First-principles data

[ωB97M-V//ωB97X-D3(BJ)] gaseous MoCl(OH)⁻, sextet, anion of: chloro(hydroxo)molybdenum: change in electronic energy from sextet to quartet = 0.23 eV
[TASK] V_O + N near the interface of a-SiO2 on a-InGaZnO4, 2.2 Å into the amorphous InGaZnO4 from interface 1 (remark: one site in one model; shallow levels aren't counted; a nearby site is lower; a lower state of another sort isn't counted; includes a wider rearrangement of the stack): preferred charge state for a Fermi level at the valence band top of amorphous InGaZnO4 = 4 e, defect charge state with the Fermi level at the conduction band edge of amorphous InGaZnO4 = -1 e
[ωB97X-D3(BJ)] gaseous CHBr3⁺, doublet, rearranged, cation of: tribromomethane: lowest Hirshfeld spin population on a single Br atom = 0.00, maximum Hirshfeld atomic spin population for Br = 0.49
[LAK on r2SCAN geometries] amorphous oxide with a metal composition of In:Ga:Zn = 1:1:2, Ga atom (bonded to 4 O at 1.80 to 1.92 Å) (the higher in coupling of 2 such), defect-free, quenched sample 2 (remark: such values missed their lab check; a learned potential made the glass): ⁷¹Ga QCC (C_Q) = 23.7 MHz
[r2SCAN+rVV10] one Pt atom on a substrate-free GaS single layer with an isolated S vacancy in the uppermost S plane, where it lands from above, in a periodic sheet of 63 atoms: highest occupied molecular orbital (HOMO) energy with respect to the vacuum on the atom's side of the sheet = -6.39 eV, E_LUMO vs. vacuum level on the side with the atom = -3.65 eV
[r2SCAN+rVV10] freestanding (110)-oriented cubic fluorite CeO2 (Fm-3m) film 9 cation layers thick, bare (remark: not checked against measurements): interlayer separation Δz between cation planes 1 and 2 (plane 1 at the surface, two-face average) = 1.663 Å, interlayer separation Δz between cation planes 2 and 3 (plane 1 at the surface, two-face average) = 2.044 Å, interlayer separation Δz between cation planes 3 and 4 (plane 1 at the surface, two-face average) = 1.872 Å, interlayer separation Δz between cation planes 4 and 5 (plane 1 at the surface, two-face average) = 1.932 Å
[DFT (r2SCAN)] an extra Cu atom in amorphous Si4O5N2, charge +1, mean over cells' lowest sites (remark: this method missed its lab check; a learned potential made the glass): dNN of Cu = 1.88 Å
[DFT (r2SCAN)] monoclinic HfO2 (P21/c), interstitial O next to interstitial O, charge +1, at a 3-fold site of O, C1 symmetry, atom: the defect's O with the shorter distance to its nearest O, with 1 O and 3 Hf as neighbours: Einstein frequency along the stiffest axis (all other atoms fixed) = 659 1/cm, single-atom vibrational frequency along the axis of intermediate stiffness with all other atoms frozen = 469 1/cm, ν̃_E (softest axis, all other atoms fixed) = 302 1/cm
[r2SCAN+rVV10] bare β-Si3N4(0001), surface Si atom (bonded to 3 N, and to Cl of the adsorbate; 0.3 Å below the adsorbate-free surface's top heavy atom) beside intact adsorbed HCl, coverage 0.67 per nm² (remark: the surface is metastable, as it has a lower form; at best metastable, as a reacted form is lower): Si-N bond length (min) = 1.61 Å, length of the longest silicon–nitrogen bond = 1.78 Å, Si(surface)-Cl(adsorbate) bond distance = 2.35 Å
[r2SCAN on r2SCAN+rVV10 geometries] amorphous SiO2 with one OH group to six Si (modelled as Si36O75H6), reaction Si-OH + H2O → Si-OH + H2O of one molecule with one Si-OH bond, mean over 3 typical bonds (remark: barely checked against measurements; the glass is a bond-switching model; probably about 0.2 eV too low, to judge by coupled cluster on molecules; at some sites it includes the molecule's move from another atom, where it may react more easily): E_act with respect to the molecule's most favorable state next to the bond = 1.27 eV
[PBEsol on r2SCAN geometries] interstitial La in organosilicate glass (SiCOH), CH3/Si = 1/3, charge +1, Fermi level at mid-gap, mean over cells' lowest sites (remark: not checked against measurements; the glass is a bond-switching model): incorporation energy with respect to bulk La = -1.09 eV, formation energy with μ_La set to the energy of an isolated La atom = -5.83 eV
[HSE06-D3(BJ)//r2SCAN+rVV10] amorphous SiO2 with a methylated surface, used as a model of SiOCH, having 2.8 Si-CH3 and 1.4 OH per square nanometer, reaction O-H* + SiCl4 → O-SiCl3* + HCl, 1.45 nm² cell (remark: r2SCAN+rVV10 missed its lab check on barriers; one patch of a glass that a learned potential made; the slab may have a lower form): Ea from the adsorbed state = 1.07 eV, ΔE‡ relative to the separated reactants = 0.46 eV
[r2SCAN+rVV10] unpassivated surface of amorphous InGaZnO4, etch step CF3I(g) → CF3 (on 1 O) + I (on 2 Zn) (CF3I breaking its C-I bond), 1.16 nm² cell (remark: one patch of a glass that a learned potential made): energy of the highest occupied state of the initial slab, referenced to vacuum = -7.24 eV, vacuum-referenced lowest unoccupied eigenvalue of the slab prior to the step = -5.32 eV, change in surface-normal dipole per cell at the TS vs. the pre-reaction surface (outward positive) = 0.49 e Å
[harmonic transition-state theory on optB88-vdW//rev-vdW-DF2] loss of one H atom from adsorbed CH2 to the Mo(111) surface, leaving CH* and H* (remark: the same calculation in rev-vdW-DF2 missed its lab check on barriers): log10(kf/s⁻¹) at 200 °C = 9.7, log10(kf/s⁻¹) at 300 °C = 10.2, log10(kf/s⁻¹) at 400 °C = 10.6, log10(k_rev/s⁻¹) at 300 °C, per site at unit coverages = 5.6
[dielectric-dependent range-separated hybrid r2SCAN] P-for-Se substitution in suspended single-layer GeSe with puckered (phosphorene-like) structure: lowest-energy charge state for a mid-gap Fermi level = -1 e, highest accessible stable charge state q = 1 e, most negative stable charge state = -1 e
[hybrid DFT (HSE06)] 2H-WSe2, tin on the tungsten site (Sn_{W}) (remark: a charge may not be stable): charge-state transition level (+/0) referenced to the VBM = 0.03 eV, charge-state transition level (+/0) under the CBM = 1.48 eV
[DD-RSH-CAM] polar orthorhombic ZrO2, nitrogen on the oxygen site (N_{O}), on the 4a site with 3 Zr + 1 O neighbours at a mean 2.23 Å: shortest N–O bond length, q = +5 = 1.23 Å, off-center displacement of N (charge state +5) = 1.88 Å, shortest N–O bond length, q = +4 = 1.31 Å, off-center displacement of N (charge state +4) = 1.60 Å, shortest N–O bond length, q = +3 = 1.42 Å, off-center displacement of N (charge state +3) = 1.47 Å
[B2GP-PLYP-D3(BJ)//ωB97X-D3(BJ)] F⁺ fragment ion production via e⁻ + SiF3(OSiH3) → SiF2(OSiH3) + F⁺ + 2e⁻ in the gas phase (remark: not checked against measurements): thermodynamic threshold (T = 0 K) = 24.35 eV
[r2SCAN-D4//ωB97X-D3(BJ)] gaseous TiCl3(O2CH), name: trichloro(formato)titanium (remark: not checked against measurements): first vertical ionization energy = 10.86 eV, adiabatic IP (cation undergoes rearrangement) = 10.29 eV, E(neutral) − E(anion) with both at the neutral equilibrium geometry = 1.93 eV, EA (adiabatic) = 2.42 eV, vertical detachment energy (VDE) of the anion = 2.76 eV
[HSE06-D3(BJ)//r2SCAN+rVV10] amorphous Al2O3 with 7.2 F per nm², reaction Al(C2H5)* + F* + C2H6(g) → Al(C2H5)2* + HF(g) at a top Al atom (originally bonded to 2 O and 2 F), 1.11 nm² cell (remark: not checked against measurements; a state may be metastable; one patch of a glass that a learned potential made; the surface is metastable, as it has a lower form): reaction energy of ligand uptake = 2.28 eV
[DFT (PBEsol)] zinc-blende BP: d_B–P (4 nearest P) = 1.96 Å, spring constant along the B–P axis for each of the 4 nearest P atoms = 9.5 eV/Å²
[r2SCAN+rVV10] Si2N2O glass, reaction Si-O + HF → Si-F + H-O of one molecule with one Si-O bond, at one 1.64 Å bond picked as typical, with the attacked Si bonded to 1 O and 3 N, and the leaving O to 2 Si at an angle of 122° to the bond (remark: a learned potential made the glass; other bonds change too; the highest of 2 saddles; the attacked bond doesn't fully break; a higher saddle may lie on the way): ZPE correction to the TS energy (relative to the gas-phase molecule and the empty glass) = 0.08 eV
[optB88-vdW//r2SCAN+rVV10] bare W(110), reaction MoCl5 → MoCl4* + Cl* at a full inhibitor layer of N,N-dimethylaniline (bound by PhNMe2 → C8H10N* + ½ H2; 2.0 per nm²), less one molecule per cell,, 1.48 nm² cell (remark: not checked against measurements): ΔE‡ relative to the separated reactants = -6.15 eV, Ea from the adsorbed state = 0.13 eV, transition-state destabilization by the inhibitor (positive if raised), inhibited minus uninhibited surface at their respective best sites = -0.15 eV, final-state energy with products adsorbed, relative to reactants at infinite separation = -6.13 eV
[ωB97M-V//ωB97X-D3(BJ)] the gas-phase abstraction Ir(acac)(CO)2 + H → Ir(CH3C(O)CHC(CH2)O)(CO)2 + H2, acac: acetylacetonate: Eckart tunnelling correction κ for the highest-energy TS at 100 °C = 4.7, Eckart tunnelling correction κ for the highest-energy TS at 200 °C = 2.6, Eckart tunnelling correction κ for the highest-energy TS at 300 °C = 1.9, Eckart tunnelling correction κ for the highest-energy TS at 400 °C = 1.6
[DFT (r2SCAN)] CoSi2 (Fm-3m), free-standing 1.13 nm thick (110) film, 6 atomic layers, with 5 O atoms/nm² adsorbed in an ordered layer on the top face, 300 K, current along [1-10], by projection on atomic spheres: relative contribution of adsorbed oxygen to the ballistic conductance = 1.6 %, ballistic conductance projected onto layer 1 from the top (Co + Si), normalized to the total = 21.6 %, ballistic conductance projected onto layer 2 from the top (Co + Si), normalized to the total = 17.0 %, ballistic conductance projected onto layer 3 from the top (Co + Si), normalized to the total = 15.6 %, ballistic conductance projected onto layer 4 from the top (Co + Si), normalized to the total = 13.8 %, ballistic conductance projected onto layer 5 from the top (Co + Si), normalized to the total = 13.2 %
[harmonic transition-state theory on rev-vdW-DF2] the reaction Ta(NH3)I* → TaI* + NH3* on N-terminated ε-TaN(10-11) (remark: this method missed its lab check on barriers): log10(kf/s⁻¹) at 200 °C = 5.0, log10(kf/s⁻¹) at 300 °C = 6.3, log10(kf/s⁻¹) at 400 °C = 7.1, log10(k_rev/s⁻¹) at 300 °C, per site at unit coverages = 4.4
[ωB97M-V/SMD//B3LYP-D4] intermediate in the aqueous cleavage of the Si-N bond of SiH(OH)2-NHSiH3 (a cluster model of silicon nitride) by acid hydrolysis with H3O⁺, 3 further explicit waters, etchant at 1 mol/L, associative path; at this point: adduct: Wiberg bond index (WBI) for the Si-N bond to the departing group = 0.44, IAO net charge q(Si) of the central atom = 1.61 e, IAO charge on the leaving N = -0.94 e
[HISS] V_O + H near the interface of a-Al2O3 on a-In3GaZn2O8, 0.4 Å into the amorphous In3GaZn2O8 from interface 1 (remark: one site in one model; shallow levels aren't counted; the passivant doesn't stay bonded at the defect; its depth differs with its charge): q for E_VBM ≤ EF ≤ E_CBM in a-In3GaZn2O8 = 3 e
[r2SCAN + SOC] Y2Ni12As7 (P-6, #174), r2SCAN structure: Sharvin conductance per unit area through the (0001) plane = 0.400 ×10¹⁵ S/m², Sharvin conductance per unit area through the (10-10) plane = 0.178 ×10¹⁵ S/m², Sharvin conductance per unit area through the (11-20) plane = 0.178 ×10¹⁵ S/m², Sharvin conductance per unit area through the (10-11) plane = 0.377 ×10¹⁵ S/m²
[r2SCAN+rVV10] H-covered Si(001)-2×1, calculated in a cell of four dimers, reaction H* + H* → H2(g) (recombinative desorption) at the two atoms of one dimer (Si-H and Si-H), 1.18 nm² cell: zero-point energy difference between transition state and initial state = -0.10 eV, ΔZPE of reaction (to separated products) = -0.16 eV
[detailed balance with unit sticking on optB88-vdW//rev-vdW-DF2] SiCl3OCH(CH2N(CH3)2)(CH3) at the Ni/Si-terminated NiSi(111) surface (remark: the same calculation in rev-vdW-DF2 missed its lab check on binding energies): log10 k_des (s⁻¹) at 200 °C = 2.9, log10 k_des (s⁻¹) at 300 °C = 5.7, log10 k_des (s⁻¹) at 400 °C = 7.6
[DFT (r2SCAN)] Ir (Fm-3m, #225), neutral lattice vacancy (V_{Ir}) (remark: not checked against measurements): energy of formation = 1.66 eV